Simulation summary

We ran r²SCAN on a neutral Sn vacancy (site 1 of 6) in Sn3SiGe4 (Cm) (48-atom cell) (remark: doubtful: a label or description may not fit the structure that was computed) and found that its density of states within about 0.4 eV of the Fermi level is 0.136 states/eV per atom.
We ran PBEsol on neutral antisite In on the Ga sublattice (In_{Ga}) in ZrIn₂Ga (P4/mmm) (pure-element reservoirs, 32-atom supercell) and found that its formation energy is 0.4 eV.
We ran BEEF-vdW on a (110) film of Ti3W2Zn (about 9 Å thick, with Hf for the outermost Ti) and found that its density of states within about 0.2 eV of the Fermi level is 1.046 states/eV per atom.
When an In-for-Sn substitution (In_{Sn}) (next to 6 S) in Sn₃PtS₇Se (Cm) (1 of 6 replaced) is calculated with HSE06 (remark: doubtful: it includes the strain energy of another functional's geometry), the substitution energy is 1.0 eV.
We ran r²SCAN on LiGaSeS (I2₁2₁2₁) and found that its hole mass (harmonic mean over directions) is 0.580 m_e, its median energy of the optical transitions is 6.517 eV and its energy of mixing from LiGaS2 and LiGaSe2 in the I-42d structure is 5.092 meV/atom.
When Fe3Ni2Pd3 (Cmmm) is calculated with PBEsol, the mean distance from Ni to its 12 nearest neighbours is 2.604 Å.
When Mg₃Ag₂Ga₉ (Immm) is calculated with PBEsol, the formation energy is -0.1 eV/atom.
When VFe₂Pt₆ (Fmmm) is calculated with MACE-MPA-0 (machine-learned potential), the volume is 15 Å³/atom.
We ran HSEsol on a nanosheet of HgGaTeI (P3m1) (1L) and found that its calculated band gap is 2.3 eV.
We ran HSE06 on A15 Ta₃Si (Pm3̄n) and found that its density of states within about 0.4 eV of the Fermi level is 0.780 states/eV per atom.
We ran PBEsol+D3(BJ) on the neutral H interstitial (Hᵢ) in CaLa₂Se₄ (P2/m) (pure-element reservoirs, 28-atom supercell) (remark: doubtful: it includes the strain energy of another functional's geometry) and found that its formation energy is 0.8 eV.
We ran r²SCAN on InGa₄PN₃Sb (Cm) and found that its density is 5.893 g/cm³, its mean distance to the nearest neighbour is 2.096 Å, its lattice constant a is 12.10 Å, its lattice constant b is 3.549 Å, its lattice constant c is 8.957 Å and its β of the conventional cell is 120.4 °.